DFT results

Compound  Case  Theory  Remark  Carbon-aluminum distance in the transition-state geometry, for the bond that forms [angstrom]  Aluminum-fluorine distance in the transition-state geometry, for the bond that forms [angstrom]  Aluminum-carbon distance in the transition-state geometry, for the bond that breaks [angstrom]  Fluorine-aluminum distance in the transition-state geometry, for the bond that breaks [angstrom]  ν_imag of the transition state (lower bound) [cm^-1]
(0001) surface of fluorinated α-Al₂O₃, 10.2 F atoms/nm²  ligand transfer F* + Al(C2H5)3 → C2H5* + AlF(C2H5)2, which hands C2H5 to a top Al atom (originally bonded to 2 O and 2 F), 1.37 nm² slab cell  r2SCAN+rVV10  the starting site has a lower form  1.99  1.80  2.65  1.80  72